Computed values

| Compound | Symmetry | System | Theory | Remark | Result |
|---|---|---|---|---|---|
| Rb2H2S | No. 15 | at the lattice parameters of K2H2S | GGA-PBEsol | - | min. optical phonon freq. at Γ (imag. as negative) -29.97 cm⁻¹; direction-averaged optical dielectric constant 3.705; static refractive index n(0) averaged over directions 1.925 |
| CdZn3SiO6 | No. 160 | - | vdW-DF2 | doubtful: the gap is so narrow that the bands may be inverted | average electron effective mass 0.10 mₑ |
| TiWCoCu | No. 47 | - | HSE | - | calculated VBM–CBM gap 0.00 eV |
| Hf2ZrS6 | No. 162 | - | HSE06+D3(BJ) | doubtful: it includes the strain energy of another functional's geometry | enthalpy of mixing ΔH_mix from the P-3m1 end members HfS2 and ZrS2 0.628 meV/atom |
| LiAg2Al3O6 | No. 12 | - | DSH | - | calculated VBM–CBM gap 4.36 eV |
| Hf4RhIn | No. 123 | - | PBEsol+DMFT | - | largest persistent d-electron local moment in the paramagnet 0.042 μ_B; maximum equal-time d-shell moment 1.223 μ_B; QP mass enhancement 1.019 |
| Sr2MgCrO6 | I4/m | - | r²SCAN | - | bulk modulus K 148 GPa |
| Cd6S5Te | P3m1 | - | Stillinger-Weber (force field) | - | elastic constant C44 33.17 GPa; Poisson's ratio ν_H in the Hill approximation 0.247; longitudinal sound velocity v_l (polycrystalline) 4.582 km s⁻¹; shear sound speed (polycrystalline) 2.656 km s⁻¹; elastic Debye temperature θ_D 295.5 K |